Zn7Fe22O40 (Cm); r2SCAN+U; formation energy from the elements -1.7 eV per atom
NiWP (P-62m); r²SCAN; computed E_gap 0.0 eV
SiF4 (I-43m), (411) surface plane; r2SCAN+D4; E_surf 0.1 J/m2
GaMg6LiO8 (P4/mmm); r²SCAN; ρ 3.96 g/cm3; energy above the convex hull of competing phases 44 meV per atom; cohesion energy 5.08 eV per atom
ScSi (Fm-3m); r²SCAN; net magnetic moment μ 0.0 μB/atom
MoNbCo2S6 (R-3m); r2SCAN+rVV10; V/N 16 Å3/atom
LiGaO2 (I-42d), (110) surface; r2SCAN+rVV10; E_surf 1.6 J/m2
HgRb2Cs2S2 (R-3m); r2SCAN+rVV10; bulk modulus B 19 GPa